Simulation summary

| Formula | Symmetry | Case | Method | Remark | Top optical phonon [cm-1] |
|---|---|---|---|---|---|
| ZnRu2V | P4/mmm, tetragonal | uniaxial strain ε = -1.5% along [110] | LDA | doubtful: the differences between the cells may be largely numerical noise or rounding; without LO-TO splitting | 259 |
| Ti2Ru3Al | P4/mmm | +2.4% biaxial strain in the (001) plane | HSE06 | without LO-TO splitting | 380 |
| Li4MgP2 | P42/mnm, tetragonal | - | r2SCAN | without LO-TO splitting | 559 |
| Co2CrVTa2 | C2/m, monoclinic | - | r2SCAN | without LO-TO splitting | 344 |